formula, space group, case, theory, remark, result
In4AsPBi2, I-4, "+1.5% biaxial strain in the (001) plane, other dimensions held", PBEsol, without LO-TO splitting, highest Γ-point phonon frequency 279 cm-1
CuHg2GaTeS3, P1, -, PET-OMat-S (machine-learned potential), -, atomic volume 24.9 A^3/atom
AlGaNb2O8, Cm, -, r2SCAN, doubtful, harmonic mean of the directional hole effective masses 2.610 m_e
Zr2CrN, P-3m1, -, PBEsol, -, net magnetization 0.00 μB/atom
Ba5V4O15, "P-3m1, No. 164", -, r2SCAN, -, electron band mass 1.32 m_e
ScZn2, P-3m1, -, r2SCAN, -, atomic volume 16.7 A^3/atom
K2Na4BiAs, Pmm2, -, PET-MAD-S 1.6 (machine-learned potential), without LO-TO splitting, highest Γ-point phonon frequency 204 cm-1
W4Cu3, "P6/mmm, No. 191", -, PET-MAD-S 1.6 (machine-learned potential), without LO-TO splitting, highest Γ-point phonon frequency 349 cm-1